| Compound | Space group | System | Method | Remark | Result |
|---|---|---|---|---|---|
| intermetallic Fe2CoPt2Ni | #99 | - | hybrid DFT (HSE06) | doubtful: differences from other cells or methods may come from unequal k-meshes, smearings or other settings | density of states within about 0.4 eV of the Fermi level 0.454 states/eV per atom; spin polarisation near the Fermi level -53.57 % |
| TaMnO2F4 | P4/mmm | 1 + 1 superlattice | SCAN+rVV10 | - | density of states within about 0.4 eV of the Fermi level 0.107 states/eV per atom; spin polarisation near the Fermi level 44.79 %; largest spin moment on one atom 3.600 μB |